DFT results

orthorhombic CaZnCo<sub>2</sub>Al<sub>8</sub> (Cmmm) by MACE-MPA-0 (machine-learned potential) -> lowest zone-center optical phonon frequency (negative if imaginary) 62.71 cm-1
alpha-V2O5 (Pmmn), at 2 GPa by PBE+U+D3(BJ)-ATM -> lowest zone-center optical phonon frequency (negative if imaginary) 62.88 cm-1, average high-frequency dielectric constant 5.345, n<sub>avg</sub> (long-wavelength limit, mean over directions) 2.312; vs observed: V2O5 (Pmmn) at ambient pressure: electronic permittivity = 4, refractive index = 2.42
monoclinic CsH<sub>2</sub>AsO<sub>4</sub> (P2<sub>1</sub>) by PBE -> lowest zone-center optical phonon frequency (negative if imaginary) 33.79 cm-1, average high-frequency dielectric constant 2.475, n<sub>avg</sub> (long-wavelength limit, mean over directions) 1.573; vs observed: CsH2AsO4 (I-42d): refractive index = 1.57 (single crystal, at 532 nm, in the basal plane, 293 K)
ScInN2 (R-3m), -2% biaxial strain in the (10-10) plane by PBE -> lowest zone-center optical phonon frequency (negative if imaginary) 130.7 cm-1